Simulation summary

Mg₃MoO₆ (R-3, #148); DFT-HSE06; theoretical band gap: 3.8 eV
Rb₂MoAs₂O₉ (P-1, #2); DFT-HSE06; theoretical band gap: 4.2 eV
Ba₂FeZr₃F₂₀ (P1, #1); DFT-HSE06; theoretical band gap: 3.0 eV
YCu₂ScTe₄ (P2/m, #10); DFT-HSE06; theoretical band gap: 0.9 eV
InSn₂I₅ (I4/mcm, #140); DFT-HSE06; theoretical band gap: 1.9 eV
TbO(OH) (P2₁/m, #11); DFT-HSE06 (remark: 4f levels left out); theoretical band gap: 5.6 eV
AgNb₃O₈ (Ibam, #72); DFT-r2SCAN; theoretical band gap: 1.9 eV
Tl₁₆Hg₇NbTe₁₆ (P1, #1); DFT-HSE06; theoretical band gap: 0.9 eV
SiSe2 (P21/c); r2SCAN+rVV10; theoretical band gap: 2.5 eV [measured: SiSe2 (phase not stated): band gap = 2.4 eV]
Ag₂CdSiSe₄ (Pmn2₁, #31); DFT-HSE06; theoretical band gap: 1.4 eV
C₄H₄N₈ (P2₁/c, #14); DFT-r2SCAN; theoretical band gap: 2.4 eV
La₂O₂(CO₃) (Ama2, #40); DFT-r2SCAN; theoretical band gap: 4.4 eV